First-principles data

According to r2SCAN+D3(BJ), SbAs3O4F4 [P1] has a volume of 16.6 Å³/atom.

According to r2SCAN, Mg2Zn5S7 [R3m] has a volume of 20.4 Å³/atom.